Computed values

At the r2SCAN+U level, Mg1 Mn4 O22 Si8 (P1) shows an average Bader volume of Mg of 5.0 Å3, an average Bader volume of Mn of 9.8 Å3, an average Bader volume of Si of 2.8 Å3 and an average Bader volume of O of 16.0 Å3.

At the r2SCAN+rVV10 level, C₁₈H₁₇NO₄ (P-1) shows an average Bader volume of C of 9.4 Å3, an average Bader volume of H of 6.8 Å3, an average Bader volume of O of 16.1 Å3 and an average Bader volume of N of 10.4 Å3.

At the r2SCAN+rVV10 level, C₉H₆O₂ (P-1) shows an average Bader volume of C of 11.0 Å3, an average Bader volume of H of 5.3 Å3 and an average Bader volume of O of 17.1 Å3.

According to r²SCAN, Ga1 Ru2 Sc4 Zn1 (R-3m) has an average Bader volume of Sc of 10.8 Å3, an average Bader volume of Ru of 26.8 Å3, an average Bader volume of Zn of 19.6 Å3 and an average Bader volume of Ga of 21.9 Å3.